Calculated properties

HfNbSi₆Ta (P2, No. 3); PW91 (remark: doubtful: it includes the strain energy of another functional's geometry); formation energy per atom -0.49 eV/atom
TiMoCo (Amm2); DFT-PBE; formation energy per atom -0.11 eV/atom
HfTi2VSe8 (P2); AM05 (remark: doubtful: it includes the strain energy of another functional's geometry); formation energy per atom -0.81 eV/atom
GeI₂MgO₂ (Pmm2, No. 25); DFT (LDA) (remark: doubtful: it includes the strain energy of another functional's geometry); formation energy per atom -1.57 eV/atom
CdHgMg₂Te₄ (Cm, No. 8); DFT-r2SCAN (remark: doubtful: it includes the strain energy of another functional's geometry); formation energy per atom -0.71 eV/atom
ordered Cd₀.₅Hg₀.₅Br₂ (P4̄m2, No. 115); PET-MAD-S 1.6+D3(BJ) (machine-learned potential); formation energy per atom -0.93 eV/atom
Cs₂FO₃V (Pnma, No. 62); PBE+U; formation energy per atom -2.56 eV/atom
Pr7Co2Ga3 (Cm); DFT-PBE; formation energy per atom -0.26 eV/atom
MgZnSSe (P3m1); r2SCAN+rVV10 (remark: doubtful: it includes the strain energy of another functional's geometry); formation energy per atom -1.22 eV/atom
CsCuN₂Sn (P4̄m2, No. 115); PBE+D3 (remark: doubtful: it includes the strain energy of another functional's geometry); formation energy per atom 0.47 eV/atom
Ge₂Si₆TaTi₂Zr (C2, No. 5); DFT-PBEsol; formation energy per atom -0.59 eV/atom
ordered Mg₀.₃₇₅Zn₀.₆₂₅Te (Pm, No. 6); MACE-MPA-0+D3(BJ) (machine-learned potential); formation energy per atom -0.48 eV/atom
O₃Sr₂Te₃Zr₂ (Pmmm, No. 47); WC (remark: doubtful: it includes the strain energy of another functional's geometry); formation energy per atom -1.75 eV/atom
Cd₃SeTe₂ (C222, No. 21); PET-OMat-S (machine-learned potential); formation energy per atom -0.41 eV/atom
Br₆CoRu (P3̄1m, No. 162); SevenNet-0 (machine-learned potential) (remark: doubtful: it includes the strain energy of another functional's geometry); formation energy per atom -0.37 eV/atom
YAl3Ga2N6 (P3m1); DFT-r2SCAN; formation energy per atom -0.95 eV/atom
NbS₂Se₂W (Pm, No. 6); PBE+D3(BJ); formation energy per atom -0.86 eV/atom
TaSiC2 (P3m1); WC (remark: doubtful: it includes the strain energy of another functional's geometry); formation energy per atom 0.07 eV/atom
Fe₃K₂O₄ (C2/c, No. 15); PBE+U; formation energy per atom -1.50 eV/atom
KLaTi2O6 (I-42m); DFT-r2SCAN; formation energy per atom -3.36 eV/atom
AgAl₂S₄ (I4/mmm, No. 139); DFT-PBE; formation energy per atom -0.05 eV/atom
ordered Cd₀.₂₅Hg₀.₇₅S (P3m1, No. 156); DFT-PBEsol; formation energy per atom -0.32 eV/atom
Al₂AsGaP₂ (P3m1, No. 156); PET-MAD-S 1.6 (machine-learned potential); formation energy per atom -0.62 eV/atom
HgK₄P₂ (R3̄m, No. 166); PBEsol+D3 (remark: doubtful: it includes the strain energy of another functional's geometry); formation energy per atom -0.37 eV/atom
Ag₆BiIn (Pmm2, No. 25); DFT-PBE; formation energy per atom 0.00 eV/atom
O₃TlY (R32, No. 155); DFT-PBEsol; formation energy per atom -2.13 eV/atom
InAuPdSb (F-43m); PET-OMat-S (machine-learned potential); formation energy per atom 0.01 eV/atom
Ga₄SSeTe₂ (P3m1, No. 156); PBE+D3(BJ); formation energy per atom -0.43 eV/atom
N₃Nb₂Ta₄ (C2/m, No. 12); DFT-r2SCAN (remark: doubtful: it includes the strain energy of another functional's geometry); formation energy per atom -1.02 eV/atom
BaCaO₆Zr₂ (I4̄2m, No. 121); MS2; formation energy per atom -3.46 eV/atom
Sr2PbNbO6 (Fm-3m); SevenNet-l3i5 (machine-learned potential); formation energy per atom -2.24 eV/atom
SSeTeZn₃ (Imm2, No. 44); MACE-MPA-0 (machine-learned potential); formation energy per atom -0.63 eV/atom